Calculated properties

Q: What does GGA-PBEsol give for V4Rh5 (I4/mmm) (remark: without LO-TO splitting)?
A: The highest zone-center phonon frequency is 291 cm⁻¹.

Task: estimate the HSE result for CaLaZn (I4mm).
Answer: density of states within about 0.2 eV of the Fermi level 0.787 states/eV per atom and mean Fermi velocity 3.174 10⁵ m/s

Q: What does r2SCAN+D3(BJ) give for a neutral vacancy on the sulfur sublattice (V_S) (site 1 of 4) in WSSe (Pm) (24-atom cell, from the pure elements)?
A: The formation energy is 3.84 eV.

Q: What does r²SCAN give for a silver atom occupying a palladium lattice site (Ag_Pd) (site 2 of 3) in IrPd5 (P-6m2) (1 in 45)?
A: The substitution energy is -0.11 eV.

Task: estimate the DFT-LDA result for a neutral vacancy on the fluorine sublattice (V_F) (site 1 of 2) in AgCu2BiF8 (I-4) (24-atom cell, from the pure elements) (remark: doubtful: it includes the strain energy of another functional's geometry).
Answer: formation energy 1.92 eV

Task: estimate the r²SCAN result for MgInAl (I4mm).
Answer: lattice constant a 3.134 Å and lattice constant c 12.79 Å

Task: estimate the mBEEF result for IrIn2BiO8 (Cmmm) (remark: not the ground state).
Answer: largest spin moment on one atom 1.099 μB

Q: What does r²SCAN give for a bismuth atom occupying a tellurium lattice site (Bi_Te) in USbTe (P4/nmm) (1 in 8)?
A: The density of states within about 0.4 eV of the Fermi level is 0.969 states/eV per atom, the spin polarisation near the Fermi level is 75.16 %, the net spin moment of the cell is 20.42 μB and the largest spin moment on one atom is 2.473 μB.